Simulation summary

| compound | case | functional | remark | result |
|---|---|---|---|---|
| amorphous Si3N4 slab bearing 4.3 NH2 and 4.3 NH per square nanometer of surface | etch step (*N)3SiF + H2O(g) → (*N)2SiF(OH) + *NH (H2O breaking the Si-N back bond), at the Si atom initially bonded to one F (1.61 Å) and three N (1.74, 1.74, 1.75 Å), 1.74 Å bond cleaved, 1.16 nm² surface cell | r2SCAN+rVV10 | its edge-sharing tetrahedra may be unusually reactive; one patch of a glass that a learned potential made; one site of one small amorphous model; the surface is metastable, as it has a lower form | interatomic distance between the newly bonded Si and O atoms in the product 1.63 Å; interatomic distance between the newly bonded N and H atoms in the product 1.02 Å |
| a free-standing (111) film of 5 cation layers cut from polar orthorhombic (Pca21) ZrO2 | polar axis c, with 1 × (O added as a peroxide) on each face per 46 Å² cell | r2SCAN+rVV10 | the same calculation in HSE06 missed its lab check; it may have no barrier to the lower form; only metastable; the k-mesh can miss a band edge | ionization energy from the bulk VBM at the positive polar surface 6.53 eV; depth of the bulk valence band maximum below the vacuum level of the negative polar face 8.40 eV |
| free-standing (01-11) film of 2 cation layers cut from hexagonal (P-3m1) La2O3 | indexing cell: 3.9 × 3.9 × 6.1 Å, adsorbates: none | r2SCAN+rVV10 | not checked against measurements | average bond length of 3-fold coordinated surface O 2.35 Å; average net atomic charge (Bader) of surface oxygen with 3 cation neighbors -1.37 e; average bond length of 4-fold coordinated surface O 2.35 Å; average net atomic charge (Bader) of surface oxygen with 4 cation neighbors -1.34 e; average bond length of 5-fold coordinated surface O 2.69 Å; average net atomic charge (Bader) of surface oxygen with 5 cation neighbors -1.43 e |
| a (110) superlattice of perovskite SrTiO3 and BaZrO3 | 2 and 2 cation planes in turn, stress-free, space group P2, pseudocubic axes a ≤ b | LDA | not checked against measurements; omits the quantum motion that keeps real SrTiO3 non-polar | polar displacement parallel to a averaged over titanium sites 0.000 Å; mean polar displacement Δ_Ti along b 0.000 Å; mean Ti polar displacement along the c axis 0.175 Å |
| B-O5Ta2 | chlorine interstitial | HSE06 | a lower state may be missing; the host's gap is unsure; this method missed its lab check | (+/-) transition level above the valence band 2.77 eV; (+/-) transition level below the conduction band 1.99 eV |
| interstitial H at the Σ5 (210)[001] symmetric tilt grain boundary in L12 Al3Sc | one solute atom per 1.12 nm² | RPBE | not checked against measurements | change in ideal work of separation per segregant atom, Rice-Wang thermodynamic model, segregant remaining at its as-fractured site (negative if embrittling) -0.53 eV |
| the aqueous cleavage of the Si-C bond of Si(OSiH3)3-CH3 (a cluster model of a low-k organosilicate) by acid hydrolysis with H3O⁺ | 3 further explicit waters, etchant at 1 mol/L, direct path with no adduct | ωB97M-V/SMD//B3LYP-D4 | this method missed its lab check; the change with temperature is unreliable; probably too high, as the hydronium must stay beside the bond | Δ‡G at 80 °C (greatest increase from the reactants or any preceding local minimum) 211.2 kJ mol⁻¹; log10 of the Eyring rate constant per bond (s⁻¹) at 80 °C and 1 M etchant -18.4; Δ‡G at 160 °C (greatest increase from the reactants or any preceding local minimum) 226.3 kJ mol⁻¹; log10 of the Eyring rate constant per bond (s⁻¹) at 160 °C and 1 M etchant -14.3 |
| gaseous Ti(OEt)4⁻ | doublet, anion of: tetraethoxotitanium | ωB97X-D3(BJ) | - | zero-point energy E_ZP 7.601 eV |
| gas-phase reaction GeCl3(dmae) → GeCl3 + dmae | dmae: 2-dimethylaminoethoxo | a collision-limit estimate on CCSD(T)//PBE0-D3(BJ) | not checked against measurements | log10(k∞,max/s⁻¹) at 200 °C -21.9; log10(k∞,max/s⁻¹) at 300 °C -14.4; log10(k∞,max/s⁻¹) at 400 °C -9.2 |
| amorphous In-Ga-Zn oxide (In:Ga:Zn = 3:1:2) | In atom (bonded to 5 O at 2.11 to 2.21 Å), defect-free, quenched sample 5 | r2SCAN with semicore states | such values missed their lab check, which had only other elements; a learned potential made the glass | C_Q (e²qQ/h) of ¹¹⁵In 172 MHz |
| amorphous HfO2 on amorphous InGaZnO4 | added F atom (bonded to 1 Zn at 2.00 Å, 1 Ga at 2.13 Å and 1 Hf at 2.30 Å; 0.8 Å into the amorphous InGaZnO4 from the interface) at an O vacancy with added F (charge +1; 0.8 Å into the amorphous InGaZnO4 from the interface) in a stack | HSE06 | one small model of the interface; includes a wider rearrangement of the stack; atoms move off their sites | IAO-derived net atomic charge q(F) in the ground state -0.60 e |
| ligand-dissociation step Mo(cyclo[C(CHCH3)CHCHCHCHCH])* ⟶ Mo* + cyclo[C(CHCH3)CHCHCHCHCH]* at the Mo(110) surface | - | RPBE//rev-vdW-DF2 | this method puts whole depositions too far uphill | reaction energy at infinite separation of the adsorbed species -0.30 eV |